{"compound": "Ge dangling-bond defect of the Ge_2O≡Ge type near the interface of Al2O3 on Ge(001)", "system": "0.3 Å into the Ge from interface 2, the lower (001) face of Ge against Al2O3, total charge 0, reaction: Ge-H + HF → Ge-F + H2", "method": "DFT (r2SCAN)", "remark": "one path at one site in one model; the reactants have a lower arrangement; the products have a lower arrangement; only H's modes are counted; not checked against measurements", "ZPE correction to the forward barrier (H) [eV]": -0.103, "zero-point energy contribution to the forward reaction barrier for deuterium [eV]": -0.073, "ZPVE correction to the reverse reaction barrier with H [eV]": -0.051, "ΔZPE‡_rev (D) [eV]": -0.036, "zero-point energy contribution to ΔE of reaction, with hydrogen [eV]": -0.052, "change in reaction energy due to zero-point energy, deuterated [eV]": -0.037}
{"compound": "regular Si-N bond near the interface of nitrided SiO2 on Si0.75Ge0.25(110) strained to Si", "system": "0.2 Å into the amorphous SiO2 from interface 1, total charge 0, reaction: Si-N + H2 → Si-H + H-N", "method": "DFT (r2SCAN)", "remark": "one path at one site in one model; may include a change elsewhere in the stack; only H's modes are counted; not checked against measurements", "ZPE correction to the forward barrier (H) [eV]": -0.021, "zero-point energy contribution to the forward reaction barrier for deuterium [eV]": -0.015, "ZPVE correction to the reverse reaction barrier with H [eV]": -0.120, "ΔZPE‡_rev (D) [eV]": -0.085, "zero-point energy contribution to ΔE of reaction, with hydrogen [eV]": 0.099, "change in reaction energy due to zero-point energy, deuterated [eV]": 0.070}
{"compound": "arsenic dangling bond with two Ga back-bond neighbors near the interface between Al2O3 and As-terminated GaAs(001)", "system": "0.7 Å into the GaAs from interface 1, the upper As-terminated (001) face of GaAs against Al2O3, total charge 0, reaction: As-H → H in one of that atom's back bonds", "method": "DFT (r2SCAN)", "remark": "one path at one site in one model; the bonds that change differ from those named; the products have a lower arrangement; only H's modes are counted, with one too many at the saddle; not checked against measurements", "ZPE correction to the forward barrier (H) [eV]": -0.015, "zero-point energy contribution to the forward reaction barrier for deuterium [eV]": -0.011, "ZPVE correction to the reverse reaction barrier with H [eV]": -0.002, "ΔZPE‡_rev (D) [eV]": -0.001, "zero-point energy contribution to ΔE of reaction, with hydrogen [eV]": -0.013, "change in reaction energy due to zero-point energy, deuterated [eV]": -0.009}
{"compound": "unsaturated bond on a Si atom bonded to three other Si atoms, close to the interface of HfSiO4 on Si(001)", "system": "0.5 Å into the Si from interface 2, the lower (001) face of Si against HfSiO4, total charge 0, reaction: Si-H + H2O → Si-OH + H2", "method": "DFT (r2SCAN)", "remark": "one path at one site in one model; only H's modes are counted; not checked against measurements", "ZPE correction to the forward barrier (H) [eV]": -0.173, "zero-point energy contribution to the forward reaction barrier for deuterium [eV]": -0.123, "ZPVE correction to the reverse reaction barrier with H [eV]": -0.017, "ΔZPE‡_rev (D) [eV]": -0.012, "zero-point energy contribution to ΔE of reaction, with hydrogen [eV]": -0.156, "change in reaction energy due to zero-point energy, deuterated [eV]": -0.110}